First-principles data

zinc-blende ZnSe (space group F-43m), N on Se's site, charge -1, no free-carrier scattering, 1e20 defects/cm³ by PBEsol (partly with r²SCAN force constants) + T-matrix and Boltzmann transport (remark: the same calculation in r2SCAN missed its lab check on dopants that give free carriers; the defect's scattering is probably a little low) → lattice thermal conductivity κL at 300 K including only the force-constant perturbation of the defect 15.4 W m⁻¹ K⁻¹
zinc-blende gallium arsenide (space group F-43m, no. 216), Zr replacing Ga, neutral charge state, 1 unpaired electron, defect concentration 1 × 10²⁰ cm⁻³ by HSE06 (partly with r²SCAN force constants) + T-matrix and Boltzmann transport (remark: the same calculation in r2SCAN missed its lab check; leaves out scattering by the defect's spin or reorientation; from a small supercell, whose images affect the defect strongly) → lattice thermal conductivity at 300 K with defect scattering from the mass difference only 44.0 W m⁻¹ K⁻¹, lattice thermal conductivity κL at 300 K including only the force-constant perturbation of the defect 20.7 W m⁻¹ K⁻¹
α-Al2O3 (space group R-3c), interstitial Co, charge +1, 2 unpaired electrons, no free-carrier scattering, 1e20 defects/cm³, averaged over directions by PBEsol (partly with r²SCAN force constants) + T-matrix and Boltzmann transport (remark: the same calculation in r2SCAN missed its lab check on dopants that give free carriers; the defect's scattering is probably a little low; leaves out scattering by the defect's spin or reorientation) → phonon thermal conductivity at 300 K with mean free paths limited to 20 nm by boundary scattering 10.4 W m⁻¹ K⁻¹, phonon thermal conductivity at 300 K with mean free paths limited to 100 nm by boundary scattering 16.1 W m⁻¹ K⁻¹, phonon thermal conductivity at 300 K with mean free paths limited to 1000 nm by boundary scattering 23.4 W m⁻¹ K⁻¹
diamond-cubic Ge (space group Fd-3m), S on Ge's site, charge +2, no free-carrier scattering, 1e20 defects/cm³ by PBEsol (partly with r²SCAN force constants) + T-matrix and Boltzmann transport (remark: the same calculation in r2SCAN missed its lab check on dopants that give free carriers; from a small supercell, whose images affect the defect strongly; the host's gap nearly or wholly closes in this functional; the force constants are rough; sensitive to a small gap between the defect's levels) → lattice thermal conductivity at 300 K with defect scattering from the mass difference only 46.4 W m⁻¹ K⁻¹, lattice thermal conductivity κL at 300 K including only the force-constant perturbation of the defect 40.2 W m⁻¹ K⁻¹
monoclinic gallium oxide, Br replacing O, O_3c site (2 oct. Ga nearest neighbors), charge +1 e, defect conc. 1E20/cm³, w/o free-carrier scattering, directional avg. by HSE06 (partly with r²SCAN force constants) + T-matrix and Boltzmann transport (remark: the same calculation in r2SCAN missed its lab check on dopants that give free carriers; the defect's scattering is probably a little low) → phonon thermal conductivity at 300 K with mean free paths limited to 20 nm by boundary scattering 4.87 W m⁻¹ K⁻¹, phonon thermal conductivity at 300 K with mean free paths limited to 100 nm by boundary scattering 7.45 W m⁻¹ K⁻¹, phonon thermal conductivity at 300 K with mean free paths limited to 1000 nm by boundary scattering 11.1 W m⁻¹ K⁻¹
rhombohedral indium gallium zinc oxide (space group R3m, no. 160), B replacing In, charge state +3, 1 unpaired e⁻, B relaxed off-site, ordered model, free-carrier scattering excluded, Nd = 1×10²⁰ cm⁻³, averaged over directions by HSE06 (partly with r²SCAN force constants) + T-matrix and Boltzmann transport (remark: the same calculation in r2SCAN missed its lab check on dopants that give free carriers; the defect's scattering is probably a little low; leaves out scattering by the defect's spin or reorientation; the real, disordered material conducts heat much less well) → lattice thermal conductivity κL at 300 K including only the force-constant perturbation of the defect 15.5 W m⁻¹ K⁻¹
2H-aluminum nitride, Ni replacing Al, q = -2, 1 unpaired spin, defect density 1e20 cm⁻³, without phonon-carrier scattering by HSE06 (partly with r²SCAN force constants) + T-matrix and Boltzmann transport (remark: the same calculation in r2SCAN missed its lab check on dopants that give free carriers; the defect's scattering is probably a little low; leaves out scattering by the defect's spin or reorientation; rough, as an atom is too loosely held to be harmonic) → κL (⊥ c, 300 K) 130 W m⁻¹ K⁻¹, lattice thermal conductivity along the c axis at 300 K 134 W m⁻¹ K⁻¹
baddeleyite-type hafnium oxide, interstitial Mg atom, direction-averaged, q = +2, n_def = 1e20 cm⁻³, carrier-phonon scattering not included by PBEsol (partly with r²SCAN force constants) + T-matrix and Boltzmann transport (remark: the same calculation in r2SCAN missed its lab check on dopants that give free carriers; the defect's scattering is probably a little low; the host's anharmonic force constants fit less well than usual) → LTC at 300 K with the defect modelled as massless and altering only the interatomic force constants 10.8 W m⁻¹ K⁻¹
β-silicon nitride, Cd replacing Si, q = -2, without phonon-carrier scattering, orientational average by PBEsol (partly with r²SCAN force constants) + T-matrix and Boltzmann transport (remark: the same calculation in r2SCAN missed its lab check on dopants that give free carriers; the defect's scattering is probably a little low; this method makes the pure crystal's conductivity far too high) → lattice heat conductivity for 1 × 10¹⁷ defects per cubic centimetre at 300 K 162 W m⁻¹ K⁻¹, lattice thermal conductivity κL (300 K, 1e18 defects/cm³) 153 W m⁻¹ K⁻¹, κph (T = 300 K, n_def = 1 × 10¹⁹ cm⁻³) 111 W m⁻¹ K⁻¹, 300 K lattice thermal conductivity at a defect density of 1E20 cm-3 45.4 W m⁻¹ K⁻¹
ZB indium phosphide, interstitial As atom, neutral charge state, 1 unpaired electron, defect concentration 1 × 10²⁰ cm⁻³ by r²SCAN + T-matrix and Boltzmann transport (remark: this method missed its lab check; leaves out scattering by the defect's spin or reorientation; its structure depends on the supercell's size) → LTC at 300 K with the defect modelled as massless and altering only the interatomic force constants 17.0 W m⁻¹ K⁻¹
bixbyite indium oxide (space group Ia-3, no. 206), Zn replacing In, In(C2) site, charge 0, 1 unpaired electron, defect density 1×10^20 cm^-3 by HSE06 (partly with r²SCAN force constants) + T-matrix and Boltzmann transport (remark: the same calculation in r2SCAN missed its lab check; leaves out scattering by the defect's spin or reorientation; the change in the bonds probably reaches beyond the atoms calculated) → lattice thermal conductivity at 300 K with defect scattering from the mass difference only 12.5 W m⁻¹ K⁻¹, lattice thermal conductivity κL at 300 K including only the force-constant perturbation of the defect 10.2 W m⁻¹ K⁻¹
zinc-blende boron nitride, Fe replacing B, 1 × 10^20 defects per cm^3, each with charge -2 and 3 unpaired electrons, no phonon scattering by free carriers by r²SCAN + T-matrix and Boltzmann transport (remark: this method missed its lab check on dopants that give free carriers; leaves out scattering by the defect's spin or reorientation) → lattice thermal conductivity at 300 K with defect scattering from the mass difference only 379 W m⁻¹ K⁻¹
cubic magnesium oxide (space group Fm-3m, no. 225), Pd replacing Mg, q = +2, defect density 1×10²⁰ cm⁻³, without phonon-carrier scattering by HSE06 (partly with r²SCAN force constants) + T-matrix and Boltzmann transport (remark: the same calculation in r2SCAN missed its lab check on dopants that give free carriers; the defect's scattering is probably a little low) → phonon thermal conductivity at 300 K with mean free paths limited to 20 nm by boundary scattering 16.4 W m⁻¹ K⁻¹, phonon thermal conductivity at 300 K with mean free paths limited to 100 nm by boundary scattering 24.9 W m⁻¹ K⁻¹, phonon thermal conductivity at 300 K with mean free paths limited to 1000 nm by boundary scattering 33.0 W m⁻¹ K⁻¹
wurtzite beryllium oxide, interstitial B atom, q = +3, defect density 1×10²⁰ cm⁻³, without phonon-carrier scattering by HSE06 (partly with r²SCAN force constants) + T-matrix and Boltzmann transport (remark: the same calculation in r2SCAN missed its lab check on dopants that give free carriers; the defect's scattering is probably a little low) → κL (⊥ c, 300 K) 160 W m⁻¹ K⁻¹, lattice thermal conductivity along the c axis at 300 K 150 W m⁻¹ K⁻¹
4H-SiC (space group P63mc), W on Si's site, 4H polytype, quasi-cubic (k) Si site, charge +1, 1 unpaired electron, no free-carrier scattering, 1e20 defects/cm³, averaged over directions by r²SCAN + T-matrix and Boltzmann transport (remark: this method missed its lab check on dopants that give free carriers; leaves out scattering by the defect's spin or reorientation; rough, as its electronic state depends on the k-points) → lattice thermal conductivity at 300 K with defect scattering from the mass difference only 142 W m⁻¹ K⁻¹
cubic carbon (space group Fd-3m, no. 227), interstitial Cu atom, charge state q = 0, spin S = 1/2 by r²SCAN + T-matrix and Boltzmann transport (remark: this method missed its lab check; leaves out scattering by the defect's spin or reorientation; rough, as it's largely extrapolated to long waves; rough, as its electronic state depends on the k-points; rough, as an atom is too loosely held to be harmonic; the force constants are rough) → κph (T = 300 K, n_def = 1 × 10²¹ cm⁻³) 124 W m⁻¹ K⁻¹
diamond cubic silicon, substitutional Mo impurity, q = -1, 1 unpaired spin, without phonon-carrier scattering by r²SCAN + T-matrix and Boltzmann transport (remark: this method missed its lab check on dopants that give free carriers; leaves out scattering by the defect's spin or reorientation; rough, as it's largely extrapolated to long waves; sensitive to a small gap between the defect's levels) → κph (T = 300 K, n_def = 1 × 10²¹ cm⁻³) 25.6 W m⁻¹ K⁻¹
B4 zinc oxide, C replacing O, C shifted off its lattice site (interstitial-like, adjacent vacancy), net defect charge +4, no phonon scattering by carriers, direction-averaged by r²SCAN + T-matrix and Boltzmann transport (remark: this method missed its lab check on dopants that give free carriers; the defect's scattering is probably a little low; rough, as it's largely extrapolated to long waves; rough, as an atom is too loosely held to be harmonic) → κph (T = 300 K, n_def = 1 × 10²¹ cm⁻³) 3.24 W m⁻¹ K⁻¹
wurtzite gallium nitride, Au replacing Ga, direction-averaged, q = -2, n_def = 1e20 cm⁻³, carrier-phonon scattering not included by r²SCAN + T-matrix and Boltzmann transport (remark: this method missed its lab check on dopants that give free carriers; the defect's scattering is probably a little low) → phonon thermal conductivity at 300 K with mean free paths limited to 20 nm by boundary scattering 14.9 W m⁻¹ K⁻¹, phonon thermal conductivity at 300 K with mean free paths limited to 100 nm by boundary scattering 30.2 W m⁻¹ K⁻¹, phonon thermal conductivity at 300 K with mean free paths limited to 1000 nm by boundary scattering 47.2 W m⁻¹ K⁻¹
3C-gallium phosphide, interstitial C atom, q = +1, 1 unpaired spin, defect density 1e20 cm⁻³, without phonon-carrier scattering by r²SCAN + T-matrix and Boltzmann transport (remark: this method missed its lab check on dopants that give free carriers; the defect's scattering is probably a little low; leaves out scattering by the defect's spin or reorientation) → phonon thermal conductivity at 300 K with mean free paths limited to 20 nm by boundary scattering 6.03 W m⁻¹ K⁻¹, phonon thermal conductivity at 300 K with mean free paths limited to 100 nm by boundary scattering 12.0 W m⁻¹ K⁻¹, phonon thermal conductivity at 300 K with mean free paths limited to 1000 nm by boundary scattering 20.7 W m⁻¹ K⁻¹
ZB indium arsenide, Ni replacing In, neutral charge state, spin magnetic moment 3 μB by r²SCAN + T-matrix and Boltzmann transport (remark: this method missed its lab check; leaves out scattering by the defect's spin or reorientation; the change in the bonds probably reaches beyond the atoms calculated; the host's gap nearly or wholly closes in this functional) → lattice heat conductivity for 1 × 10¹⁷ defects per cubic centimetre at 300 K 24.2 W m⁻¹ K⁻¹, lattice thermal conductivity κL (300 K, 1e18 defects/cm³) 24.0 W m⁻¹ K⁻¹, κph (T = 300 K, n_def = 1 × 10¹⁹ cm⁻³) 22.9 W m⁻¹ K⁻¹, 300 K lattice thermal conductivity at a defect density of 1E20 cm-3 17.0 W m⁻¹ K⁻¹, κph (T = 300 K, n_def = 1 × 10²¹ cm⁻³) 7.94 W m⁻¹ K⁻¹
rutile tin dioxide (space group P42/mnm, no. 136), P replacing O, P shifted off its lattice site (interstitial-like, adjacent vacancy), net defect charge +3, no phonon scattering by carriers, direction-averaged by PBEsol (partly with r²SCAN force constants) + T-matrix and Boltzmann transport (remark: the same calculation in r2SCAN missed its lab check on dopants that give free carriers; the defect's scattering is probably a little low) → lattice heat conductivity for 1 × 10¹⁷ defects per cubic centimetre at 300 K 38.3 W m⁻¹ K⁻¹, lattice thermal conductivity κL (300 K, 1e18 defects/cm³) 37.5 W m⁻¹ K⁻¹, κph (T = 300 K, n_def = 1 × 10¹⁹ cm⁻³) 32.2 W m⁻¹ K⁻¹, 300 K lattice thermal conductivity at a defect density of 1E20 cm-3 16.9 W m⁻¹ K⁻¹, κph (T = 300 K, n_def = 1 × 10²¹ cm⁻³) 5.66 W m⁻¹ K⁻¹
zinc-blende boron phosphide, H replacing P, 1×10²⁰ defects per cm³ in the -1 charge state, 1 unpaired spin each, H displaced from the lattice site, without phonon-carrier scattering by r²SCAN + T-matrix and Boltzmann transport (remark: this method missed its lab check on dopants that give free carriers; leaves out scattering by the defect's spin or reorientation) → lattice thermal conductivity at 300 K with defect scattering from the mass difference only 328 W m⁻¹ K⁻¹, lattice thermal conductivity κL at 300 K including only the force-constant perturbation of the defect 137 W m⁻¹ K⁻¹
zinc-blende aluminum phosphide (space group F-43m, no. 216), La replacing Al, charge-neutral by PBEsol (partly with r²SCAN force constants) + T-matrix and Boltzmann transport (remark: the same calculation in r2SCAN missed its lab check; from a small supercell, whose images affect the defect strongly) → lattice heat conductivity for 1 × 10¹⁷ defects per cubic centimetre at 300 K 82.2 W m⁻¹ K⁻¹, lattice thermal conductivity κL (300 K, 1e18 defects/cm³) 79.4 W m⁻¹ K⁻¹, κph (T = 300 K, n_def = 1 × 10¹⁹ cm⁻³) 64.9 W m⁻¹ K⁻¹, 300 K lattice thermal conductivity at a defect density of 1E20 cm-3 31.5 W m⁻¹ K⁻¹, κph (T = 300 K, n_def = 1 × 10²¹ cm⁻³) 8.78 W m⁻¹ K⁻¹